DFT results

- a-HfO₂ with a surface OH coverage of 6.7 per nm², reaction [C4H9S]* + ZnEt2 → Et* + [C4H9S]ZnEt (ZnEt2 = diethylzinc) at a full inhibitor layer of butanethiol (bound by BuSH + OH* → C4H9S* + H2O; 3.3 per nm²), A = 1.19 nm² per cell: HSE06-D3(BJ)//r²SCAN+rVV10 (remark: not checked against measurements; one patch of a glass that a learned potential made) reaction energy including product desorption, relative to the separated reactants 0.97 eV
- α-cristobalite SiO2(101) with 4.9 single silanols per nm², reaction O-H* + RuCp2 → O-Ru(C5H5)* + CpH (RuCp2 = bis(cyclopentadienyl)ruthenium), 1.63 nm² cell: optB88-vdW//r²SCAN+rVV10 (remark: not checked against measurements) final-state energy with products adsorbed, relative to reactants at infinite separation 0.10 eV, reaction energy including product desorption, relative to the separated reactants 1.90 eV, by-product desorption energy 1.80 eV